Calculated properties

We ran DFT-r2SCAN on the (11-26) BeZr3B5 surface (space group P-6m2) and found that its surface energy is 2.92 J m-2.
When the (20-21) surface of Mg2In (space group P-62m) is calculated with DFT-r2SCAN, the surface energy is 0.67 J m-2.
When the (101) AlGa2Li surface (space group P4/mmm) is calculated with DFT-r2SCAN, the surface energy is 0.75 J m-2.
When the (100) orthorhombic strontium zirconate surface (space group Pnma) is calculated with DFT-r2SCAN, the surface energy is 1.33 J m-2.
We ran DFT-r2SCAN on the (10-10) surface of TeO2 (space group P3221) and found that its surface energy is 0.11 J m-2.
When the (100) Al10NiMgTl2F36 surface (space group P-1) is calculated with DFT-r2SCAN, the surface energy is 0.79 J m-2.
When the (101) Pt2W surface (space group Immm) is calculated with DFT-r2SCAN, the surface energy is 2.21 J m-2.
We ran DFT-r2SCAN on the (101) Ca2OBr2 surface (space group Pnma) and found that its surface energy is 0.22 J m-2.
We ran DFT-r2SCAN on the (21-30) Zn3Mn surface (space group P63/mmc) and found that its surface energy is 1.17 J m-2.
When the (211) surface of C15 ZrV2 (space group Fd-3m) is calculated with DFT-PBEsol, the surface energy is 2.32 J m-2.
We ran DFT-r2SCAN on the (111) In14O15 surface (space group Cm) (remark: may be polar) and found that its surface energy is 0.90 J m-2.
We ran r2SCAN+U on the (100) Mo2ZnO4 surface (space group Fd-3m) and found that its surface energy is 1.51 J m-2.
When the (0001) Pt2Se3S surface (space group P-3m1) is calculated with r2SCAN+rVV10, the surface energy is 0.19 J m-2.
We ran DFT-r2SCAN on the (01-12) AlNa2KF6 surface (space group R3) and found that its surface energy is 0.55 J m-2.
When the (211) ReMo4Si3 surface (space group I4/mcm) is calculated with DFT-r2SCAN, the surface energy is 2.49 J m-2.
When the (10-10) surface of WSb6O12 (space group R-3) is calculated with DFT-r2SCAN, the surface energy is 0.11 J m-2.
We ran r2SCAN+rVV10 on the (10-12) AlB2-type Ga2Ba surface and found that its surface energy is 0.94 J m-2.
We ran DFT-r2SCAN on the (21-1) TaZr2YO8 surface (space group P2/c) and found that its surface energy is 0.88 J m-2.
When the (310) Sn3Te2Se surface (space group Pnma) is calculated with r2SCAN+rVV10, the surface energy is 0.36 J m-2.
When the (310) tungsten oxytetrafluoride surface (space group I4) is calculated with DFT-r2SCAN, the surface energy is 0.06 J m-2.
When the (101) Rh5Si3 surface (space group Pbam) is calculated with DFT-PBEsol, the surface energy is 2.30 J m-2.
When the (11-21) Zn4SrGe surface (space group P-6m2) is calculated with DFT-r2SCAN, the surface energy is 0.67 J m-2.
We ran DFT-PBEsol on the (0001) MgSi10C10 surface (space group R3m) (remark: may be polar) and found that its surface energy is 1.84 J m-2.
We ran r2SCAN+rVV10 on the (4-3-11) surface of PtGe2S2 (space group R-3) and found that its surface energy is 0.90 J m-2.